First-principles data

Task: estimate the CCSD(T)//ωB97X-D3(BJ) result for the gas-phase dissociation AlBr3(OMe2) → AlBr2(OMe2) + Br (remark: not checked against measurements).
Answer: bond cleavage energy at 0 K 4.55 eV

Task: estimate the r2SCAN+rVV10 result for the reaction Si-O + HF → Si-F + H-O of one molecule with one Si-O bond in OSG network (SiCOH) of composition Si30C10O55H30 with a third as many CH3 groups as silicon atoms (at one 1.63 Å bond picked for a low product, with the attacked Si bonded to 3 O and 1 C, and the leaving O to 2 Si at an angle of 151° to the bond, before the molecule comes) (remark: the glass is a bond-switching model).
Answer: net Bader charge of the silicon atom under attack 3.15 e and leaving O Bader charge -1.65 e

Task: estimate the r²SCAN result for an As_2O≡Ga• centre near the interface of Al2O3 on Ga-terminated GaAs(001) (0.8 Å into the GaAs from interface 1, the upper cation-terminated (001) face of GaAs against Al2O3, total charge 0, reaction: Ga-H → H in one of that atom's back bonds) (remark: one path at one site in one model; only H's modes are counted; not checked against measurements).
Answer: ZPE correction to the forward barrier (H) -0.049 eV, zero-point energy of the transition state minus that of the reactant state, with deuterium -0.034 eV, ΔZPE of the reverse barrier with hydrogen -0.044 eV, change in reverse barrier height due to zero-point energy, D case -0.031 eV, ZPE correction to the reaction energy (H) -0.004 eV and zero-point energy contribution to ΔE of reaction, with deuterium -0.003 eV

Task: estimate the r2SCAN+rVV10//rev-vdW-DF2 result for dissociation of adsorbed SiClF2 into adsorbed SiF2 and an adsorbed Cl atom on Si-terminated IrSi(011) (axes b < a < c) (remark: not checked against measurements).
Answer: reaction energy for separately adsorbed reactants and products -0.60 eV